Relaxed structures from a DFT study of P substituting for Co at the Σ11 (113)[1-10] symmetric tilt grain boundary in fluorite CoSi2

They can include metastable forms and reference structures, such as a clean host or a free molecule. Learned potentials proposed many of the starting structures, and made any amorphous part.

A slab (60 Co and 120 Si atoms, net moment 1.7 μB), relaxed in r2SCAN with the first 26 atoms held:
180
Lattice="9.3966 6.233 0 -5.638 6.233 0 0 0 36.9" pbc="T T F"
Si 1.898 6.158 16.86
Si 3.777 12.391 16.86
Si -1.894 6.297 16.988
Si 5.623 6.297 16.988
Co -0.006 2.196 17.152
Co 1.874 8.429 17.152
Si -3.769 4.502 17.34
Si 3.748 4.502 17.34
Si -0.004 4.662 17.339
Si 1.875 10.895 17.339
Co -3.834 6.801 18.39
Co 3.683 6.801 18.39
Co 0.057 6.857 18.439
Co 7.574 6.857 18.439
Si -1.757 2.994 18.504
Si 1.75 2.966 18.503
Si 0.123 9.226 18.504
Si 3.63 9.199 18.503
Si -3.775 4.689 19.567
Si 3.742 4.689 19.567
Si 0.009 4.753 19.599
Si 1.889 10.986 19.599
Si -1.894 6.41 19.857
Si 5.624 6.41 19.857
Si 0.006 0.122 19.954
Si 1.886 6.355 19.954
Si -0.247 3.421 6.473
Si 1.82 9.525 6.482
Co 7.546 5.554 6.846
Co 0.009 5.586 6.886
Si 0.076 7.879 7.232
Si 7.602 7.863 7.2
Si 1.844 1.506 7.308
Si 3.674 8 7.251
Co 1.821 3.831 7.614
Si -1.856 6.127 7.948
Si 1.938 6.192 7.855
Si 5.734 6.156 7.969
Si 3.751 12.434 7.966
Co -1.919 8.4 8.298
Co 5.635 8.392 8.263
Co 0.045 2.235 8.485
Co 1.891 8.392 8.566
Si -3.759 4.388 8.733
Si 3.807 4.399 8.686
Si -0.071 4.489 8.835
Si 1.893 10.645 8.776
Si -1.912 2.722 9.576
Si -0.043 8.945 9.592
Si 3.806 8.964 9.617
Si 1.907 2.696 9.695
Co 1.91 4.982 9.906
Co 5.598 5.01 9.9
Co 3.789 11.245 9.927
Co -1.938 5.017 9.955
Si 5.633 7.284 10.335
Si -0.008 1.026 10.415
Si -1.882 7.278 10.354
Si 1.879 7.219 10.456
Si -0.003 5.574 11.134
Si 7.503 5.572 11.11
Si -3.776 5.575 11.187
Si 3.754 5.568 11.163
Co 1.889 1.587 11.635
Co -0.024 7.817 11.605
Co 3.779 7.822 11.615
Co 7.495 7.821 11.584
Si 5.623 3.874 11.949
Si -1.899 3.872 11.968
Si 1.889 3.887 11.966
Si 3.768 10.11 11.96
Si -0.015 2.16 12.799
Si -1.878 8.393 12.831
Si 1.873 8.394 12.793
Si 5.643 8.391 12.825
Co -0.002 4.468 13.116
Co 1.872 10.703 13.103
Co -3.766 4.448 13.182
Co 3.757 4.455 13.17
Si -3.77 6.709 13.632
Si -0.001 6.718 13.622
Si 3.756 6.716 13.619
Si 7.519 6.72 13.604
Si -1.875 5.024 14.346
Si 1.869 5.029 14.344
Si 5.644 5.024 14.342
Si 3.739 11.259 14.339
Co -0.01 1.047 14.878
Co -1.883 7.263 14.888
Co 1.876 7.281 14.873
Co 5.641 7.26 14.883
Si 3.762 3.316 15.132
Si -0.01 3.356 15.061
Si 5.641 9.544 15.136
Si 1.869 9.591 15.056
Si 1.945 1.595 16.062
Si 3.827 7.828 16.056
Si -0.081 7.851 16.074
Si 7.434 7.85 16.079
Co -1.857 3.93 16.399
Co 1.845 3.88 16.381
Co 5.661 3.93 16.397
Co 3.724 10.113 16.381
Co 1.869 4.016 20.518
Co -1.876 4.077 20.498
Co 5.641 4.078 20.5
Co 3.748 10.25 20.517
Si 1.877 1.738 20.764
Si -0.006 8 20.758
Si 3.759 7.971 20.758
Si 7.512 7.999 20.759
Si -0.013 3.452 21.746
Si 3.763 3.46 21.745
Si 1.868 9.688 21.747
Si 5.643 9.691 21.742
Co -1.881 7.416 21.932
Co 1.878 7.413 21.946
Co 5.636 7.414 21.93
Co -0.005 1.179 21.952
Si -1.888 5.17 22.518
Si 1.879 5.162 22.513
Si 5.631 5.171 22.522
Si 3.752 11.396 22.51
Si 3.761 6.847 23.203
Si -3.758 6.853 23.214
Si -0.004 6.856 23.213
Si 7.509 6.859 23.22
Co -3.768 4.592 23.718
Co 0.001 4.597 23.702
Co 3.755 4.596 23.728
Co 1.875 10.835 23.71
Si -0.012 2.299 24.017
Si -1.893 8.526 24.029
Si 1.878 8.536 24.005
Si 5.628 8.52 24.028
Si -1.875 4.011 24.873
Si 1.87 4.006 24.896
Si 5.64 4.032 24.899
Si 3.748 10.243 24.886
Co 1.839 1.72 25.239
Co 3.728 7.936 25.221
Co 0.022 7.978 25.221
Co 7.526 7.964 25.242
Si -3.779 5.711 25.701
Si 0.025 5.726 25.675
Si 3.752 5.697 25.726
Si 7.536 5.72 25.691
Si -1.884 7.371 26.369
Si 5.628 7.407 26.429
Si -0.018 1.169 26.506
Si 1.861 7.41 26.499
Co -1.828 5.147 26.869
Co 1.844 5.14 26.941
Co 5.679 5.173 26.937
Co 3.721 11.357 26.946
Si -1.872 2.869 27.234
Si 0.043 9.111 27.217
Si 3.695 9.062 27.169
Si 1.803 2.852 27.259
Si -3.677 4.649 28.02
Si -0.021 4.527 28.139
Si 3.772 4.563 28.075
Co -1.882 8.547 28.249
Si 1.81 10.782 28.173
Co 5.571 8.632 28.339
Co -0.057 2.275 28.58
Co 1.873 8.532 28.578
Si 0.042 0.058 28.929
Si -1.824 6.307 28.913
Si 1.963 6.281 28.867
Si 5.641 6.37 28.906
Co 3.788 10.21 29.233
Si 1.984 1.792 29.608
Si -0.11 8.09 29.56
Si 7.387 8.058 29.579
Si 3.789 7.93 29.684
Co -3.729 5.727 29.965
Co 3.786 5.678 30.019
Si 3.725 3.405 30.361
Si 5.817 9.772 30.393
